Compound & Space group & System & Method & Remark & Result \\
\hline
tetragonal NbW2Ge2Si4 & I4mm, #107 & (1 1 0) surface plane, 6.9 Å thick film & DFT (r2SCAN) & - & electron work function 4.28 eV \\
orthorhombic TaNbRh6Co6Al2 & Imm2, #44 & - & DFT (PBEsol) & - & longitudinal acoustic velocity (polycrystalline average) 6.034 km/s; transverse acoustic velocity vT in polycrystalline form 3.081 km/s; Debye temperature ΘD from the average sound velocity 440.7 K \\
VRh3 & Pm-3m & - & DFT (r2SCAN) & - & calculated band gap Eg 0.00 eV \\
trigonal ZrPtSe2Te2 & P3m1, #156 & neutral selenium vacancy (site 3 of 4), supercell size: 36 atoms, reference: pure elements & PET-OMat-S (machine-learned potential) & doubtful: it includes the strain energy of another functional's geometry & ΔEf 2.70 eV \\
orthorhombic FeCo2B & Pnma, #62 & (0 1 0) surface plane, 9.8 Å thick film & DFT (PBEsol) & - & ⟨dNN⟩ 2.010 Å; vertical distance between the film's topmost and bottommost nuclei 8.798 Å; shortest nearest-neighbor distance 1.958 Å \\
Sc3Zn2Ga & P4/mmm & (110) surface, 9.3 Å film & hybrid DFT (HSE06) & - & calculated band gap Eg 0.00 eV \\
tetragonal SrNi4SbAs2 & P4/mmm, #123 & neutral interstitial hydrogen, supercell size: 32 atoms, reference: pure elements & DFT (r2SCAN) & - & ΔEf 0.42 eV \\
orthorhombic InAl7As8 & Pmm2, #25 & neutral arsenic vacancy (site 5 of 6), supercell size: 32 atoms, reference: pure elements & DFT (LDA) & doubtful: it includes the strain energy of another functional's geometry & ΔEf 4.22 eV \\
AgBO2 & C2/m & - & BLYP & - & calculated largest energy gap near the Fermi level 1.810 eV; calculated electronic gap between occupied and empty levels 1.810 eV \\
Sc2MoCr & P4mm & neutral Mo vacancy, 32-atom cell & r²SCAN+rVV10 & - & density of states within about 0.4 eV of the Fermi energy 0.999 states/eV per atom \\
ZrNbAlC & P-6m2 & (11-20) surface, 6.3 Å film & DFT (r2SCAN) & - & density of states within about 0.2 eV of the Fermi energy 0.586 states/eV per atom \\
rhombohedral Sr2ScRuO6 & R-3, #148 & neutral interstitial lithium, supercell size: 30 atoms, reference: pure elements & r²SCAN-L & not the ground state; doubtful: it includes the strain energy of another functional's geometry & ΔEf -0.30 eV \\
trigonal HfNbInC & P-3m1, #164 & - & DFT (r2SCAN) & - & density of states within about 0.2 eV of the Fermi energy 0.282 states/eV per atom \\
monoclinic KAuBr3 & C2/m, #12 & (1 0 0) surface plane, 5.4 Å thick film & DFT (PBEsol) & - & conduction band minimum below the vacuum level 4.72 eV \\
hexagonal Mg15Sc & P-6m2, #187 & neutral interstitial hydrogen, supercell size: 48 atoms & SCAN+rVV10 & - & density of states within about 0.4 eV of the Fermi energy 0.460 states/eV per atom \\
tetragonal Sr2Ag & I4/mcm, #140 & (1 0 1) surface plane, 15.8 Å thick film & DFT (r2SCAN) & - & electron work function 2.54 eV \\
BaCu4As2 & R-3m & (10-10) surface, 6.0 Å film & MS-PBEl & doubtful: it includes the strain energy of another functional's geometry & surface energy per unit area 0.73 J m-2 \\
monoclinic ZrSn4S10 & C2/m, #12 & - & PET-OMAD-S+D3(BJ) (machine-learned potential) & - & incompressibility 44 GPa \\
orthorhombic ZrCoGe & Pnma, #62 & (0 1 0) surface plane, 7.8 Å thick film & r²SCAN+rVV10 & - & electron work function 4.35 eV \\
In7P6Sb & Cm & Pb substituting for In (site 5 of 7), 1 in 21 & hybrid DFT (HSE06) & - & calculated electronic gap between occupied and empty levels 0.000 eV \\
stannite Cu2ZnGeS4 & I-42m, #121 & iridium on the zinc site, on 1 of 4 sublattice sites & r²SCAN+D3(BJ)-ATM+SOC & - & calculated electronic gap between occupied and empty levels 0.000 eV \\
triclinic Nb2MoO8 & P1, #1 & tin on the niobium site (site 2 of 2), on 1 of 6 sublattice sites & hybrid DFT (HSE06) & - & calculated largest energy gap near the Fermi level 2.533 eV; calculated electronic gap between occupied and empty levels 0.000 eV; total spin magnetic moment of the cell 1 μ_B; highest spin magnetic moment among all atomic sites 0.393 μ_B \\
trigonal Ti2Ni3Si4 & P-3m1, #164 & - & DFT (r2SCAN) & - & unit-cell parameter a 3.808 Å; unit cell dimension c 10.06 Å; ρ 5.047 g cm⁻³; ⟨dNN⟩ 2.318 Å; shortest nearest-neighbor distance 2.275 Å \\
monoclinic ScAs3S6 & P2_1/m, #11 & antimony on the arsenic site (site 3 of 3), on 1 of 12 sublattice sites & r²SCAN+D3(BJ) & - & ΔE_sub -0.49 eV \\